{"compound": "otherwise clean AlSb(110)", "system": "reaction AsH3(g) + Cl* → AsH2* + HCl(g) (exchange with a surface group; the molecule's H atom bonds to the surface group's Cl atom, and the rest of the molecule stays on the surface) at a surface Al atom, a neighbouring Sb bears H, 1.61 nm² cell", "method": "r²SCAN+rVV10", "zero-point energy correction to the adsorption energy before reaction [eV]": 0.06, "change in the reaction energy on including ZPE, for separated reactants going to separated products [eV]": -0.03}
{"compound": "cubic diamond (C)", "system": "Ag_C, charge 0, spin 3/2, about Td symmetry, nucleus: C with 4 C at 1.54 to 1.56 Å, 2.96 Å from the atom with the most spin, mean of 12 alike", "method": "DFT-HSE06", "¹³C hyperfine A-tensor eigenvalue closest to zero [MHz]": 2.84, "¹³C hyperfine tensor eigenvalue with the second-largest absolute value [MHz]": 3.98, "largest-magnitude principal component of the carbon-13 HFC tensor [MHz]": 4.17, "core spin-polarisation contribution to the ¹³C Fermi contact term [MHz]": -0.68}
{"compound": "gaseous CoMe(CO)", "system": "name: carbonyl(methyl)cobalt", "method": "G0W0@ωB97X-D3(BJ)//ωB97X-D3(BJ)", "remark": "not checked against measurements", "ionisation energy of occupied level 7, counted from the highest, degenerate levels grouped [eV]": 10.5, "ionisation energy of occupied level 8, counted from the highest, degenerate levels grouped [eV]": 11.0, "ionisation energy of occupied level 9, counted from the highest, degenerate levels grouped [eV]": 12.8, "ionisation energy of occupied level 10, counted from the highest, degenerate levels grouped [eV]": 12.8, "ionisation energy of occupied level 11, counted from the highest, degenerate levels grouped [eV]": 16.2, "ionisation energy of occupied level 12, counted from the highest, degenerate levels grouped [eV]": 16.3}
{"compound": "A-La₂O₃", "system": "Si_La–Hᵢ center, charge +2, C1 but nearly Cs symmetry, local vibrational mode: the 4th highest of 7, a bend or wag of H across its bond to O", "method": "DFT-r2SCAN", "remark": "may depend on the cell's size and k-points", "mode frequency (harmonic) [cm^-1]": 834, "wavenumber ν̃ in the harmonic approximation for ²H on the defect's H site [cm^-1]": 606, "harmonic vibrational frequency with silicon-30 substituted for the defect's silicon-28 atom [cm^-1]": 833}
{"compound": "amorphous In-Zn-O with In:Zn = 5:1", "system": "O atom (bonded to 3 In and 1 Zn; 2.40 Å from the defect) at interstitial H (charge +1; as a hydroxyl; nearest metals Zn at 2.3 Å, Zn at 2.3 Å, In at 2.5 Å, In at 2.6 Å and In at 2.7 Å)", "method": "DFT-r2SCAN", "remark": "not checked against measurements; a learned potential made the glass; without the cell's charged background, about 0.2 eV higher per unit of positive charge; with the core hole its sign may differ", "initial-state chemical shift of the O 1s binding energy from its mean in the defect-free film [eV]": -0.11, "initial-state oxygen 1s core-electron binding energy minus that of the same atom without the defect [eV]": 0.11}
{"compound": "zinc-blende GaP", "space_group": "#216", "system": "Zn_Ga–V_P center, most favourable atomic arrangement for each defect charge", "method": "DFT-HSE06", "remark": "not checked against measurements", "charge-state transition level (0/-1) referenced to the VBM [eV]": 1.56, "pressure derivative of the (0/-1) level position above the valence-band maximum [meV/GPa]": -27, "shift per unit pressure of the (0/-1) trap depth measured from the conduction band edge, EC − ET [meV/GPa]": 7}
{"compound": "W diffusion along the (11-22)[1-100] symmetric tilt grain boundary in hcp Ru", "method": "RPBE", "remark": "the same calculation in r2SCAN missed its lab check", "Ea along [1-100], with any defect formation energy included [eV]": 3.97, "Ea along [11-2-3], with any defect formation energy included [eV]": 3.40, "minimum activation energy over directions, referenced to bulk diffusion [eV]": -1.50, "activation energy of the triple product sδD_gb minus that of bulk diffusion (easiest direction) [eV]": -1.65}
{"compound": "3R-InSe", "system": "Liᵢ", "method": "r²SCAN+rVV10", "Bader charge of the Li atom in charge state +1 [e]": 0.90}
{"compound": "RhCl(CO)₂ adsorbed on the mixed aluminum/rhodium-terminated (110) face of RhAl already covered with 5.9 CH₃ species per square nanometer", "system": "in-plane cell area 1.01 nm²", "method": "rev-vdW-DF2", "remark": "this method missed its lab check on clean surfaces; it may split as it lands; an adsorbed state may be short-lived", "shift in adsorption energy vs. the clean surface (positive if weaker) [eV]": 0.72}
{"compound": "Mo2C", "space_group": "Pbcn", "system": "Ta migration by the vacancy mechanism, on Mo's site, paired with a vacancy of Mo, axes a < c < b", "method": "optB86b-vdW on r²SCAN geometries", "remark": "the same calculation in r2SCAN missed its lab check", "activation energy of diffusion at a fixed vacancy concentration [eV]": 2.58}
{"compound": "O vacancy near the amorphous SiO₂/β-Ga₂O₃(-201) interface", "system": "6.1 Å into β-Ga₂O₃ from interface 1, site bonded to 4 Ga", "method": "DFT-r2SCAN", "remark": "one site in one model; a metastable level in HSE06; not converged with the cell's size; the same calculation in HSE06 missed its lab check", "(+2/+1) trap energy level above the β-Ga₂O₃ valence band (ET − EV) [eV]": 2.85}
{"compound": "a-InGaZnO (In:Ga:Zn = 2:1:1)", "system": "Ga atom (with a share of the trapped electrons; neighbours O at 1.85, 1.90 and 1.94 Å; nearest metal In at 2.61 Å; 1.68 Å from the defect) at an O vacancy (charge 0; the missing O was bonded to 1 In and 2 Ga; nearest metals In at 1.6 Å, Ga at 1.7 Å, Ga at 2.2 Å, Zn at 3.4 Å and Zn at 3.5 Å)", "method": "LAK ΔSCF on r²SCAN geometries", "remark": "not checked against measurements; a learned potential made the glass", "ΔBE(Ga 2p) relative to the Ga mean in the defect-free film [eV]": -0.82}
{"compound": "AlH(CH₃)* dissociation into AlH* and CH₃* on the Al/Ru-terminated RuAl(110) surface", "method": "rev-vdW-DF2", "remark": "this method missed its lab check", "forward barrier Ea,fwd, referenced to the adsorbed reactant [eV]": 1.49}
{"compound": "Si(100)-(2×1), with one OH and one H on each dimer, and every OH on the same side of the row", "system": "reaction O-H* + O-SiH(NMe2)2* → (O)2SiH(NMe2)* + HNMe2 (later ligand exchange; following O-H* + SiH(NMe2)3 → O-SiH(NMe2)2* + HNMe2; the grafted Si is bonded to one O of the surface), 1.18 nm² cell", "method": "rev-vdW-DF2//r²SCAN+rVV10", "remark": "not checked against measurements; may be largely strain", "ΔE_rxn (to separated products) [eV]": 0.36, "E_adsorbed products − E_reactants, before desorption [eV]": 0.04, "energy change on desorption of the product molecule (adsorbed → gas) [eV]": 0.33}
{"compound": "zinc-blende ZnS(110), with one H2S for each top Zn, a third of them split into SH and H", "system": "band of the S-H stretch of weakly hydrogen-bonded SH2 bonded to Zn (the 3rd highest in wavenumber of 4 such; one mode per cell), 1.2 nm² cell", "method": "rev-vdW-DF2", "average length of the bonds undergoing the stretching vibration [Å]": 1.385}
{"compound": "aqueous conversion of [Sn(C6H4O2)2(H2O)2] (distorted octahedral, singlet, ligand bound by 4 phenolic O) to [Sn(C6H4O2)(C6H5O2)(OH)(H2O)2] (octahedral, singlet, ligand bound by 3 phenolic O, protonated at phenolic O)", "system": "balanced by liquid water; ligand, in any protonation state: catecholate", "method": "LC-ωPBE-D3(BJ)/SMD//B3LYP-D4 with no outer waters", "remark": "not checked against measurements", "standard Gibbs energy difference (products − reactants) at 25 °C [kJ/mol]": 17.6}